[r2SCAN on r2SCAN+rVV10 geometries] clean (111) surface of palladium, surface Pd atom (bonded to 9 Pd, and to N of the adsorbate; 0.3 Å above the adsorbate-free surface's top heavy atom; one of 3 alike) beside intact adsorbed HfCp(NMe2)3, adsorbate coverage of 0.95 per nm²: initial-state Bader charge of Pd (no core hole) = 0.02 e, net Bader charge of the core-ionized palladium atom, core-hole charge included = 0.20 e
[r2SCAN meta-GGA] Ti2AlN [P63/mmc], Pd on Al's site: net Bader charge of palladium = -1.90 e, magnetic moment on the Pd atom = 0 Bohr magnetons, trace of the relaxation volume tensor = 1.0 Å^3, d_min(Pd-Ti) = 2.85 angstrom, d_min(Pd-Al) = 2.89 angstrom
[r2SCAN meta-GGA] interstitial Pd in a-SiN:H with 20 at.% H, in the +1 charge state, mean over the most stable site of each cell (remark: the glass is a bond-switching model): Pd Bader charge = 0.40 e, total magnetic moment = 1 Bohr magnetons
[r2SCAN meta-GGA] W2N (tungsten nitride) [I41/amd], Pd_N: net Bader charge of palladium = -1.04 e, magnetic moment on the Pd atom = 0 Bohr magnetons, trace of the relaxation volume tensor = 17.6 Å^3, d_min(Pd-W) = 2.28 angstrom, d_min(Pd-N) = 2.84 angstrom
[r2SCAN meta-GGA] Nb4N3 (niobium nitride) [I4/mmm], palladium diffusing by the vacancy mechanism, on the Nb sublattice, in a pair with one Nb vacancy: Q_B(Pd, TS) from Bader charge analysis = -0.39 e, m_Pd at the TS = 0 Bohr magnetons, defect relaxation volume in the saddle-point configuration = 1.4 Å^3, shortest Pd–N separation in the transition-state geometry = 2.44 angstrom, shortest Pd–Nb separation in the transition-state geometry = 2.62 angstrom